With r²SCAN, we obtain for a random alloy of Sn0.119Ge0.881O2 in P42/mnm a volume of 9.6 Å³/atom.
With RPA+ on HSE06's orbitals, we obtain for vacancy-mediated Sc diffusion on the La sublattice in hexagonal lanthanum oxide (q = -3) (remark: this method missed its lab check) a migration barrier (within the (0 0 1) plane) of 1.95 eV.
Calculations on GeO5ScY (110) in C2/c (terminated by O over YGeO, from the bulk band edges) with HSE06 yield an ionization energy of 7.23 eV.
Calculations on Be on B's site in MgB2C2 in Cmce (site 8f at 0 0.09 0.22) with r2SCAN with HSE06 band edges (remark: further charges may be stable) yield a unpaired electrons (charge 0) of 1 and a unpaired electrons (charge -1) of 0.00.